r2SCAN+rVV10 run on Pb2AlIr3I2 (space group #44) finished: computed band gap = 0.00 eV
PBEsol run on HfMn3Fe3Ge6 (space group P2) finished: formation energy = -0.34 eV/atom